Calculated properties

According to DFT (PBEsol), Sc2NbVAl4Sb4 in C222 has an average distance between Nb and its 14 nearest neighbours of 3.132 Å.